DFT results

Within r2SCAN+rVV10, the reaction O-H* + PO(OMe)3 → O-PO(OMe)2* + MeOH (first ligand exchange) on alpha-cristobalite SiO2 (101) surface, single silanol coverage 4.9 /nm² (1.63 nm² slab cell) is found to have a Bader partial charge of the reacting hydrogen atom at the transition state of 0.68 e and a Bader partial charge of the reacting phosphorus atom at the transition state of 3.76 e.